Simulation summary

| Formula | Space group | System | Functional | Thermoelectric power at 300 K and a carrier density of 1e+18 cm⁻³ [μV K⁻¹] | Thermoelectric power at 300 K and a carrier density of 1e+19 cm⁻³ [μV K⁻¹] | Thermoelectric power at 300 K and a carrier density of 1e+20 cm⁻³ [μV K⁻¹] | Thermoelectric power at 300 K and a carrier density of 1e+21 cm⁻³ [μV K⁻¹] |
|---|---|---|---|---|---|---|---|
| B3Cd4O10Y | Cm, monoclinic | free holes | HSE06 + spin-orbit coupling | 656 | 458 | 264 | 96 |